| formula | symmetry | system | functional | remark | result |
|---|---|---|---|---|---|
| β-Si3N4(0001) surface terminated with 6.0 Si-H and 6.0 NH groups per nm² | - | reaction Si-H* + BuSH → Si-SBu* + H2 (BuSH = butanethiol), A = 1.50 nm², P = 10 Pa | transition-state theory on ωB97M-V//r2SCAN+rVV10 | r2SCAN+rVV10 missed its lab check on sticking probabilities | Ea(from adsorbed state, 250 °C) in the Arrhenius rate law 2.25 eV; log k (base 10, k in s⁻¹) for the surface reaction from the adsorbed state at 250 °C -10.0; decadic logarithm of the reverse reaction rate constant, k in s⁻¹, at 250 °C -13.3; log10 of the reaction probability at 250 °C -21.7 |
| surface reaction SiN(ads) → N(ads) + Si(ads) on Al/Ir-terminated IrAl(110) | - | - | harmonic transition-state theory on RPBE//rev-vdW-DF2 | - | decadic logarithm of the forward rate coefficient in s⁻¹ at 200 °C 5.2; decadic logarithm of the forward rate coefficient in s⁻¹ at 300 °C 6.6; decadic logarithm of the forward rate coefficient in s⁻¹ at 400 °C 7.6; log10 of the reverse rate coefficient in s⁻¹ per surface site at 300 °C, for unit coverages of the reacting species 8.8 |
| MoF6 adsorbed on amorphous Al2O3 with 7.2 F per nm² | - | molecular adsorption, coverage 0.90 nm⁻² | RPBE-D3//r2SCAN+rVV10 | not checked against measurements; one small patch, and a learned potential made the glass; the surface is metastable, as it has a lower form; at best metastable, as a reacted form is lower in r2SCAN+rVV10 | ΔE_ads (negative means binding) -0.57 eV |
| an O vacancy in a stack of monoclinic ZrO2(010) between TiN(001) electrodes with 5.5 more O per nm² | - | 4.2 Å from the electrode's outer plane at interface 2, in the monoclinic ZrO2, at a site bonded to 3 Zr, 9.2×10¹³ per cm² | r2SCAN meta-GGA | one site in one model | Bader electrons gained by the electrode from the defect 0.87; d_min(Zr–Zr) across the vacancy 3.69 angstrom |
| titanium disilicide | Fddd, no. 70 | 0.2 at.% Ti-rich, lattice parameters ordered a < b < c | PBEsol + transition-state theory with r2SCAN vibrations | the same calculation in r2SCAN missed its lab check on diffusion in compounds; leaves out a mechanism that could be faster; a lower path may exist | diffusion activation energy Q of Ti along [010] for net transport, not tracer diffusion, at 300 °C 3.47 eV; log10 of the mass-transport (non-tracer) diffusion coefficient of Ti along the b axis in cm²/s at 100 °C -48.0; log10 of the mass-transport (non-tracer) diffusion coefficient of Ti along the b axis in cm²/s at 300 °C -31.6; log10 of the mass-transport (non-tracer) diffusion coefficient of Ti along the b axis in cm²/s at 400 °C -27.1 |
| bare (110) face of RuAl | - | C atom (in C5CrO5; bonded to O and Cr; one of 2 alike) of reacted Cr(CO)6 (split into C5CrO5 (on Al and Ru) and CO (on Al and Ru)), surface coverage 1.00 nm⁻² | PBEsol ΔSCF on r2SCAN+rVV10 geometries | its lab check passed, but had no case like this; other products may be lower | C 1s core-level binding energy relative to EF (calibrated against one experimental peak) 285.67 eV |
| dissociative attachment process e + MoSF3 → S + MoF3⁻ in the gas phase | - | - | CCSD(T)//ωB97X-D3(BJ) | not checked against measurements; a large triples correction; a ground state's spin is unsure | thermochemical reaction threshold ΔE(0 K) 2.59 eV |
| In | I4/mmm | cleavage on the (001) plane, body-centred tetragonal structure, cut between atomic planes 2.52 Å apart | RPBE on rescaled r2SCAN geometries | not checked against measurements; in r2SCAN the structure is unstable, or nearly so, even before it's strained | relaxed work of separation W_sep in the 1×1 surface cell (both surfaces combined) 0.547 J/m²; rigid decohesion energy (sum over both surfaces, no relaxation) 0.550 J/m²; rigid-block cohesive strength estimated at the separation of maximum traction in r2SCAN 3.38 GPa |
| Al2O3/Al0.25Ga0.75N(0001) interface | - | O vacancy (charge +1; spin moment 1 μB; 3.2 Å into the amorphous Al2O3 from the interface at the N face (000-1) of Al0.25Ga0.75N; nearest its centre are Al at 1.9 Å, Al at 2.4 Å and O at 2.4 Å) in a stack | PBEsol on HSE06 geometries | atoms' shifts narrowly missed their lab check; one small model of the interface; the glass has partly ordered | mean initial-state O 1s core-electron binding energy shift (ΔCEBE) induced by the defect on 2 atoms lying 2.7 Å from its centre, the higher in value of 2 classes at that radius 0.80 eV; defect-induced initial-state Al 2p core-level shift for one atom 2.8 Å from the defect center 0.52 eV; defect-induced ΔEB(O 1s) (initial state, one atom 2.9 Å from the defect center, lower of 2 distinct values there) 0.54 eV; initial-state O 1s BE shift due to the defect for the atom with the higher of 2 distinct values 2.9 Å from its center 0.60 eV; defect-induced ΔEB(O 1s) (initial state, one atom 3.0 Å from the defect center, lower of 2 distinct values there) 0.40 eV; initial-state O 1s BE shift due to the defect for the atom with the higher of 2 distinct values 3.0 Å from its center 0.60 eV |
| phosphosilicate glass with one P to eight Si (modelled as Si32P4O74) | - | reaction Si-O + HF → Si-F + H-O of one molecule with one Si-O bond, at one 1.61 Å bond picked as typical, with the attacked Si bonded to 4 O, and the leaving O to 2 Si at an angle of 162° to the bond | transition-state theory on r2SCAN+rVV10 | not checked against measurements; the glass is a bond-switching model; rough, as the saddle's unstable mode wasn't resolved; a higher saddle may lie on the way; no tunnelling or back reaction | decadic logarithm of the kinetic prefactor in s⁻¹ with the zero-point vibrational term at 900 °C 11.7 |
| scission of surface-bound SiCl2CH3 into surface-bound CH3 and SiCl2 on Cu(111) | - | - | harmonic transition-state theory on r2SCAN+rVV10//rev-vdW-DF2 | the same calculation in rev-vdW-DF2 missed its lab check on barriers | decadic logarithm of the forward rate coefficient in s⁻¹ at 200 °C -0.9; decadic logarithm of the forward rate coefficient in s⁻¹ at 300 °C 1.4; decadic logarithm of the forward rate coefficient in s⁻¹ at 400 °C 3.1; log10 of the reverse rate coefficient in s⁻¹ per surface site at 300 °C, for unit coverages of the reacting species 8.4 |
| heavily doped Ge (Fd-3m) with As substituting for 0.781% of the host atoms (3.4×10²⁰ cm⁻³) | - | periodic dopants in charge state q = 0, undoped lattice parameters from r2SCAN, w/o SOC, CB edge taken as Ec(L) | TASK on r2SCAN geometries | not checked against measurements; the Fermi level is uncertain; the sampled k-points may miss some valleys | εF − εc 0.277 eV |